Within optB88-vdW, BaSrHfZrO6 in P4/nmm (remark: doubtful: it includes the strain energy of another functional's geometry) is found to have an energy difference ΔE with respect to the F-43m ordered configuration of 0.450 meV atom⁻¹.

MnPtSb in P4/nmm, tetragonal was studied in PET-OMat-S (machine-learned potential), where its energy difference ΔE with respect to the F-43m ordered configuration equals 228.2 meV atom⁻¹.

LiZnN in P-43m was studied in AM05 (remark: doubtful: it includes the strain energy of another functional's geometry), where its energy difference ΔE with respect to the F-43m ordered configuration equals 63.47 meV atom⁻¹.

Within SevenNet-l3i5 (machine-learned potential), ScCoTe in P4/nmm is found to have an energy difference ΔE with respect to the F-43m ordered configuration of 602.3 meV atom⁻¹.

Within PBEsol, CsRbSCl6 in P4/nmm is found to have an energy difference ΔE with respect to the F-43m ordered configuration of -1.993 meV atom⁻¹.

Within HSEsol, BaBiHfNaO6 in P4/nmm, tetragonal (remark: doubtful: it includes the strain energy of another functional's geometry) is found to have an energy difference ΔE with respect to the F-43m ordered configuration of -3.892 meV atom⁻¹.

PdNiAuZn in P4222 was studied in PBE (remark: doubtful: it includes the strain energy of another functional's geometry), where its energy difference ΔE with respect to the F-43m ordered configuration equals 7.929 meV atom⁻¹.

ordered In0.5Al0.5Sb in P-4m2, tetragonal was studied in HSE06 (remark: doubtful: it includes the strain energy of another functional's geometry), where its energy difference ΔE with respect to the F-43m ordered configuration equals -8.027 meV atom⁻¹.